{"formula": "AgBiO2", "sg": "C2/m", "xc": "r²SCAN", "energy above the convex hull [meV atom⁻¹]": 51, "cohesive energy (E_coh) [eV/atom]": 3.52, "crystallographic density D_x [g/cm3]": 7.84, "E_form (SOC) [eV/atom]": -0.705}
{"formula": "VCr3Ga2C2", "sg": "P3m1", "xc": "r²SCAN", "V 3d orbital occupancy per atom": 3.9, "E_F-referenced center of mass of the occupied V 3d partial DOS [eV]": -2.69, "Cr 3d orbital occupancy per atom": 5.1, "E_F-referenced center of mass of the occupied Cr 3d partial DOS [eV]": -2.67, "Ga 4s orbital occupancy per atom": 1.1, "E_F-referenced center of mass of the occupied Ga 4s partial DOS [eV]": -6.77}